Simulation summary

[r2SCAN+rVV10] Ga1 Ru1 Sc1 Zr1 (P4mm), neutral interstitial oxygen, 32-atom cell: density of states within about 0.4 eV of the Fermi energy = 0.354 states/eV per atom
[DFT (PBEsol)] C1 Cu1 Nb2 S2 (P3m1), tin-for-niobium substitution (3-fold site), 1 in 8: density of states within about 0.4 eV of the Fermi energy = 0.281 states/eV per atom
[r2SCAN meta-GGA] Mg2 Pd1 Zn5 (I4/mmm), copper-for-magnesium substitution, 1 in 8 (remark: doubtful: the k-mesh, or the interpolation on it, may be too coarse): density of states within about 0.4 eV of the Fermi energy = 0.258 states/eV per atom
[DFT-LDA] ScZn2 (P6/mmm), neutral Zn vacancy, 36-atom cell: density of states within about 0.4 eV of the Fermi energy = 0.723 states/eV per atom